Calculated properties

Task: estimate the HSE result for PdCl2 (space group Immm, #71).
Answer: computed band gap 2.0 eV

Task: estimate the GGA-PBEsol result for PtGaAl (space group F-43m, #216) (wavelength: 633, thickness: 10).
Answer: least plasma energy over polarisations 8.17 eV, ratio of the second-greatest to the greatest of the three principal plasma energies 1, reflectance at 633 nm 86 %, plasmonic quality −ε1/ε2 at 633 nm 3.21, lightness L* 91 and redness a* -9

Q: What does r²SCAN give for LiRu2Si (space group Fm-3m, #225)?
A: The formation energy is -0.3 eV per atom.

Task: estimate the r²SCAN result for InGaS2 (space group R3m, #160).
Answer: net magnetic moment 0.0 μB per atom